{"compound": "RbCeBeSe4", "space_group": "P21/m", "method": "r2SCAN+rVV10", "magnetic moment [μB per atom]": 0.04}
{"compound": "cubic EuC10", "space_group": "Im-3", "method": "r2SCAN", "magnetic moment [μB per atom]": 0.63}